monoclinic hafnia, N(O)–Ca(Hf), charge -2, spin 1/2, on the O site with 4 Hf at a mean 2.20 Å, about C1 symmetry, nucleus: Hf with 6 O at 2.08 to 2.24 Å and 1 N at 2.19 Å, 2.19 Å from the atom with the most spin | HSE06 (remark: the isotropic part lacks core polarization) | isotropic ¹⁷⁷Hf hyperfine coupling a -20.7 MHz | axial ¹⁷⁷Hf hyperfine coupling b (A∥ = a + 2b) -0.96 MHz
α-Al2O3 (R-3c), Ge on Al's site next to Hf on Al's site, charge -1, spin 1/2, about C3 symmetry, nucleus: Hf with 6 O at 2.00 to 2.17 Å, part of the defect, 2.7 Å from the atom with the most spin | PBEsol on HSE06 geometries (remark: the isotropic part lacks core polarization) | isotropic ¹⁷⁷Hf hyperfine coupling a 69.7 MHz | axial ¹⁷⁷Hf hyperfine coupling b (A∥ = a + 2b) 6.18 MHz
HZO (Pc), Ti(Hf)–La(Zr), polar orthorhombic phase, Hf and Zr in alternate (001) planes, charge -2, spin 1/2, about C1 symmetry, nucleus: Hf with 7 O at 2.05 to 2.27 Å, 3.56 Å from the atom with the most spin | HSE06 (remark: hardly checked against measurements for such a metal; the isotropic part lacks core polarization) | isotropic ¹⁷⁷Hf hyperfine coupling a 5.55 MHz | axial ¹⁷⁷Hf hyperfine coupling b (A∥ = a + 2b) 0.35 MHz
rock-salt magnesia, Hf(Mg), charge 0, spin 1, about C2h symmetry, nucleus: Hf with 6 O at 2.19 to 2.22 Å, part of the defect and with the most spin | r2SCAN on HSE06 geometries (remark: hardly checked against measurements for such a metal; the orbital term is left out, and may be large; the isotropic part lacks core polarization) | isotropic ¹⁷⁷Hf hyperfine coupling a 25.7 MHz | axial ¹⁷⁷Hf hyperfine coupling b (A∥ = a + 2b) 2.77 MHz